| Formula | Space group | Case | Functional | Remark | Result |
|---|---|---|---|---|---|
| monoclinic Al2CaBaLi2N4 | No. 14 | - | r²SCAN | - | ρ 3.92 g/cm^3; decomposition energy (negative if stable) 73 meV per atom; atomisation energy per atom 4.44 eV atom⁻¹ |
| rhombohedral TiZr3C2N2 | No. 166 | - | r²SCAN | - | shear modulus μ 178 GPa; E 431 GPa |
| hexagonal Pt2W2C | No. 194 | - | r²SCAN | - | volume per atom 13.5 Å3/atom |
| tetragonal SnCaTe2 | No. 123 | (001) face, same orientation, cut at a different position | r2SCAN+rVV10 | - | surface energy 0.49 J m-2 |
| trigonal Ti6Au3N4 | No. 156 | - | r²SCAN | - | volume per atom 12.4 Å3/atom |
| orthorhombic VNb3O10 | No. 44 | - | r²SCAN | - | bulk modulus B_0 112 GPa |
| orthorhombic Zn3ReHf4 | No. 47 | - | GGA-PBEsol | - | calculated E_gap 0.00 eV |
| Ni3O4 | Cmmm | - | r²SCAN | - | ρ 5.84 g/cm^3; decomposition energy (negative if stable) 10 meV per atom; atomisation energy per atom 4.73 eV atom⁻¹ |
| monoclinic La5O2NS4 | No. 12 | - | G0W0 from r2SCAN | - | calculated QP gap at the G0W0 level 2.39 eV |
| orthorhombic Y5Si4 | No. 62 | (101) face | DFT-LDA | - | WF 3.56 eV |
| trigonal Pt7Ni3B | No. 156 | - | r²SCAN | the magnetic order is undecided | magnetic moment per atom 0.11 μB/atom |
| orthorhombic titanium sesquioxide | No. 71 | - | HSE | - | magnetic moment per atom 0.00 μB/atom |
| triclinic Mo2AlCuO8 | No. 2 | - | r²SCAN | - | ρ 3.78 g/cm^3; decomposition energy (negative if stable) 38 meV per atom; atomisation energy per atom 5.57 eV atom⁻¹ |
| tetragonal CuCs2SbSe4 | No. 82 | (001) face | r²SCAN | - | surface energy 0.26 J m-2 |
| rhombohedral calcium metagermanate | No. 148 | (10-11) face | r²SCAN | - | surface energy 0.95 J m-2 |
| ilmenite-type calcium tin oxide | - | - | HSE | or more | smallest HSE06 direct gap between the first and second conduction bands near the band edge 3 eV |